{"formula": "amorphous gallium-zinc oxide (5:1 Ga:Zn)", "case": "H atom (neighbours Ga at 1.54 Å (which has 3 O); nearest O at 2.33 and 2.42 Å) at an O vacancy with one H 2.8 Å away (charge -1; as H on metal; the missing O was bonded to 3 Ga; the metals nearest to the vacant site are Ga at 1.5 Å, Ga at 1.6 Å, Ga at 2.3 Å, Ga at 2.9 Å and Ga at 3.1 Å)", "xc": "DFT (r2SCAN)", "remark": "such values missed their lab check, which had only other elements; a learned potential made the glass; metals trap two of the electrons", "²H quadrupole coupling constant C_Q [MHz]": 0.081, "η (EFG)": 0.04}